First-principles data

compound  space group  theory  volume [Å³/atom]
trigonal ZnCd<sub>7</sub>Te<sub>8</sub>  P3m1  r2SCAN  34.4
monoclinic V<sub>3</sub>NbO<sub>10</sub>  Pm  MACE-MPA-0+D3(BJ) (machine-learned potential)  13.3
Ga5As4Sb  I-4  LDA  23.2
trigonal Ag<sub>2</sub>Cu<sub>2</sub>MgSr  P-3m1  PBEsol  20.0